Computed values

At the DFT-PBEsol level, PtGe (Pnma) (same cell size and shape as NiGe) shows a mean distance to the nearest neighbour of 2.386 Å and a mean distance from the Pt site to its 10 nearest neighbours of 2.551 Å.
According to DFT-PBE, ordered Ti0.25Zr0.75O2 (I4/mmm) (under 2 GPa) has a volume of 10.7 Å³/atom.
At the DFT-PBE level, SnSi5 (P3m1) shows an elastic constant C44 of 44.45 GPa, a Poisson's ratio (Hill average) of 0.232, a Vickers hardness (empirical estimate) of 7.274 GPa, a longitudinal speed of sound in a polycrystal of 6.620 km/s, a transverse speed of sound in a polycrystal of 3.910 km/s and an elastic Debye temperature of 455.1 K.
According to DFT-PBEsol, tetragonal rutile VO2 has a formation energy of -2.47 eV/atom. When VO2 (P42/mnm) is measured, the formation enthalpy is -713 kJ/mol, or -2.46 eV/atom (tetragonal).
At the DFT-PBE level, W2CuAl5 (P4/mmm) shows a calculated band gap of 0.00 eV.
According to r²SCAN+rVV10, Fe2TeO6 (P42/mnm) (spins alternating (100) planes) has a magnetic moment of 0.00 μB/atom.
According to PET-MAD-S 1.6 (machine-learned potential), Lu2F3Cl3 (P-6m2) (remark: without LO-TO splitting) has a highest zone-center phonon of 412 cm-1.
According to HSE06@PBE, ordered Mg0.5Cd0.5Te (P3m1) (under 4 GPa) has a calculated band gap of 2.42 eV.
According to PET-MAD-S 1.6 (machine-learned potential), Ti2NbN3 (I4/mmm) (+2.4% equibiaxial strain in (001)) has an energy relative to the unstrained cell of 20.64 meV/atom and a mean in-plane stress, positive in tension of 12.99 GPa.
At the DFT-PBEsol level, Heusler Co2MnGa (under 8 GPa) shows a volume of 10.8 Å³/atom.
At the DFT-PBE level, La2SO6 (C2/c) (+1.6% biaxial strain in the (010) plane, other dimensions held) (remark: doubtful) shows a hole mass (harmonic mean over directions) of 3.106 m_e.
At the DFT (LDA) level, Cu6AlGe (Pmm2) (remark: doubtful: it includes the strain energy of another functional's geometry) shows a formation energy of -0.11 eV/atom.
At the WC level, Co2P (Pnma) (remark: doubtful) shows a density of states within about 0.4 eV of the Fermi level of 0.922 states/eV per atom.
According to DFT-PBE, GaSbSeTe2 (Imm2) has a volume of 28.3 Å³/atom.
According to DFT-PBE, Ta2Se8I (I422) (+1.6% equibiaxial strain in (001)) has a strain normal to the (001) plane of -0.148 %.
According to DFT-PBE, Ga2AlP2Sb (Cm) (same cell size and shape as Ga2AlAs2Sb) has a mean distance to the nearest neighbour of 2.496 Å and a mean distance from the P site to its 4 nearest neighbours of 2.483 Å.